Calculated properties

hybrid DFT (HSE06) predicts that Mn on Ga's site next to P on N's site in wurtzite GaN in P63mc (charge +2, spin 1, about C3v symmetry, nucleus: Ga with 4 N at 1.92 to 2.04 Å, 3.25 Å from the atom with the most spin, mean of 6 alike) (remark: the isotropic part lacks core polarization) has a smallest-magnitude principal value of the ⁶⁹Ga hyperfine tensor of 26.3 MHz, a middle principal value of A(⁶⁹Ga) by magnitude of 26.4 MHz and a largest-magnitude principal value of the ⁶⁹Ga hyperfine tensor of 29.6 MHz.